With CCSD(T)//PBE0-D3(BJ), we obtain for the gas-phase reaction GeMe3(NEt2) → GeHMe3 + EtN=CHMe (remark: not checked against measurements) an enthalpy of reaction at 298 K of 81.8 kJ/mol. With r2SCAN-D4//ωB97X-D3(BJ), we obtain for the gas-phase reaction Si(OCH3)3(CH2CH2CH3) + HOSiH2OSiH2OH → Si(OCH3)2(CH2CH2CH3)(OSiH2OSiH2OH) + CH3OH (second reactant: a molecular model of a pair of neighbouring silanols; surface modeled: silica) (remark: not checked against measurements) a ΔH_rxn at 298 K of -44.8 kJ/mol. With PBE0-D3(BJ)//ωB97X-D3(BJ), we obtain for the gas-phase ligand exchange Cu(Me-amd) + Zn(C2H5)2 → Cu(C2H5) + Zn(Me-amd)(C2H5) (Me-amd: N,N'-dimethylacetamidinate) (remark: not checked against measurements) a ΔH_rxn at 298 K of -35.8 kJ/mol. With ωB97M(2)//PBE0-D3(BJ), we obtain for the gas-phase reaction GaH2F → GaH + HF (remark: not checked against measurements) an enthalpy of reaction at 298 K of 160.5 kJ/mol. Calculations on the gas-phase reaction Pb(OtBu)4 → Pb(OH)(OtBu)3 + Me2C=CH2 with r2SCAN-D4//PBE0-D3(BJ) (remark: not checked against measurements) yield an enthalpy of reaction at 298 K of 75.5 kJ/mol. Calculations on the gas-phase reaction CH2CHOH → C2H2 + H2O with PBE0-D3(BJ) (remark: not checked against measurements) yield an enthalpy of reaction at 298 K of 147.1 kJ/mol and a molar reaction entropy at 298 K, 1 bar of 133 J/(mol K). Calculations on the gas-phase reaction Ru(cyclo[CHCHCHCHN])(EtCp) + Si(OH)(OSiH3)3 → Ru(EtCp)(OH) + Si(OSiH3)3(cyclo[NCHCHCHCH]) (second reactant: a molecular model of a lone silanol; surface modeled: silica) with r2SCAN-D4//ωB97X-D3(BJ) (remark: not checked against measurements) yield a ΔH_rxn at 298 K of 203.8 kJ/mol. With r2SCAN-D4//ωB97X-D3(BJ), we obtain for the gas-phase reaction Hf(CH3O)(MeCp)2(CH3) + SiH3NHSiH3 → Hf(N(SiH3)2)(CH3O)(MeCp)2 + CH4 (second reactant: a molecular model of an imide bridge; surface modeled: silicon nitride) (remark: not checked against measurements) a ΔH_rxn at 298 K of -127.1 kJ/mol. With PBE0-D3(BJ), we obtain for the gas-phase reaction HfF4 + H2O → HfF3(OH) + HF (remark: not checked against measurements) an enthalpy of reaction at 298 K of 39.8 kJ/mol and a ΔS of reaction at T = 298 K and p = 1 bar of 16 J/(mol K). With ωB97M(2)//PBE0-D3(BJ), we obtain for the gas-phase reaction Zr(NiPr2)4 → Zr(NHiPr)(NiPr2)3 + propene (remark: not checked against measurements) an enthalpy of reaction at 298 K of 32.0 kJ/mol. Calculations on the gas-phase ligand exchange SiH2Cl2 + AlI3 → SiHCl2I + AlHI2 with r2SCAN-D4//ωB97X-D3(BJ) (remark: not checked against measurements) yield a ΔH_rxn at 298 K of 63.4 kJ/mol. With PBE0-D3(BJ), we obtain for the gas-phase reaction ZnH(OMe) → Zn + MeOH (remark: not checked against measurements) an enthalpy of reaction at 298 K of 19.0 kJ/mol and a ΔS of reaction at T = 298 K and p = 1 bar of 103 J/(mol K). With PW6B95-D3(BJ)//ωB97X-D3(BJ), we obtain for the gas-phase reaction SiCl(CH3)3 + Si(NH2)(OSiH3)3 → Si(CH3)3(NH2) + SiCl(OSiH3)3 (second reactant: a molecular model of an amino group on oxide; surface modeled: silicon oxynitride) (remark: not checked against measurements) a ΔH_rxn at 298 K of 27.7 kJ/mol. Calculations on the vapor-phase conversion of TaBr5 and SiH3 into TaBr4 and SiH3Br by an abstraction mechanism with PBE0-D3(BJ)//ωB97X-D3(BJ) (remark: the same calculation in ωB97M-V missed its lab check on transition metals' reaction enthalpies; strong spin-orbit coupling is left out) yield a ΔH_rxn at 298 K of -108.3 kJ/mol. Calculations on the gas-phase reaction Si(CH3)3(N(CH3)2) + Si(CH3)(OSiH3)3 → Si(CH3)4 + Si(OSiH3)3(N(CH3)2) (second reactant: a molecular model of a methyl; surface modeled: a low-k organosilicate) with ωB97M-V//ωB97X-D3(BJ) (remark: not checked against measurements) yield a ΔH_rxn at 298 K of -7.5 kJ/mol, a reaction Gibbs energy ΔrG at 100 °C and 1 bar of -4.0 kJ/mol, a reaction Gibbs energy ΔrG at 200 °C and 1 bar of -2.9 kJ/mol, a reaction Gibbs energy ΔrG at 300 °C and 1 bar of -1.7 kJ/mol and a reaction Gibbs energy ΔrG at 400 °C and 1 bar of -0.5 kJ/mol. Calculations on the gas-phase reaction NH2CH2CH2NH2 → CH2CHNH2 + NH3 with optB88-vdW//PBE0-D3(BJ) (remark: not checked against measurements) yield an enthalpy of reaction at 298 K of 20.6 kJ/mol.